SrScPt2In in I-4m2, tetragonal, neutral C in an interstitial position, 25-atom supercell, elemental reference states by PET-OMAD-S (machine-learned potential) => formation energy E_f 2.04 eV
Zr4NbN4 in I4/m, tetragonal by PBEsol => formation energy -1.69 eV/atom
UCuSb2 in P4/nmm by HSE06 => density of electronic states g(E) within roughly 0.2 eV on either side of the Fermi level 0.370 states/eV per atom, spin polarization around the Fermi energy 51.52 %, highest spin magnetic moment among all atomic sites 2.216 μ_B
Pt2Cu, (0001) film, approximately 13 Å thick, with Ni on the outermost Pt sites by LDA (remark: doubtful) => net magnetization 0.21 μB per atom